Computed values

Compound & System & Theory & Remark & s-projected atomic spin population (PAW sphere) [electrons] & p component of the local spin magnetization in the PAW sphere [electrons] & n_d↑ − n_d↓ in the atom's PAW sphere [electrons] \\
\hline
a-InGaZnO4 at a low density of 5.53 g/cm³ & Ga atom (neighbours O at 1.81, 1.85, 1.85 and 1.93 Å; nearest metal Zn at 2.88 Å; 6.28 Å from the defect) at an O vacancy holding one H (charge 0; as H on metal; the missing O was bonded to 1 In, 1 Ga and 1 Zn; nearest metals Zn at 1.8 Å, In at 2.4 Å, Ga at 2.8 Å, In at 3.2 Å and Zn at 3.4 Å) & HSE06 on r2SCAN geometries & a learned potential made the glass; it may ionize in a larger cell; this form is never the stable one in HSE06 & 0.003 & 0.001 & 0.001 \\